Computed values

| crystal | space group | system | method | remark | result |
|---|---|---|---|---|---|
| magnesium pyrovanadate (Mg2V2O7) | C2/m | (110) surface plane, film thickness 5.0 Å | HISS | doubtful: it includes the strain energy of another functional's geometry | E_surf 0.56 J m⁻² |
| AuRb2Cl (10-10) surface | R-3m | film thickness 8.1 Å | hybrid DFT (HSE06) | - | ionization potential (IP) 3.30 eV |
| strontium mononitride (SrN) | C2/m | (001) surface plane, film thickness 6.6 Å | r2SCAN+D3(BJ) | - | E_surf 0.68 J m⁻² |
| Pt2CoRh (11-20) surface | R-3m | film thickness 9.4 Å | DFT-PBEsol | - | magnetization M 0.64 μB per atom |
| AlAg2TeSe4 | P1 | Ge_Al center, 1 in every 4 substituted | GAM | doubtful: it includes the strain energy of another functional's geometry | energy of substitution -0.20 eV |
| AlInBP3 | P3m1 | S_P center (next to 1 B), 1 in every 27 substituted | DFT-PBEsol | - | energy of substitution -0.06 eV |
| Sc2Y2O | P4/mmm | neutral Sc_Y center, supercell size: 30 atoms, reference: pure elements | TM | doubtful: it includes the strain energy of another functional's geometry | formation energy E_f 0.32 eV |
| MoSi2-type Au2Al | I4/mmm | (101) surface, 9.3 Å film | vdW-DF | - | density of states within about 0.2 eV of the Fermi energy 0.331 states/eV per atom |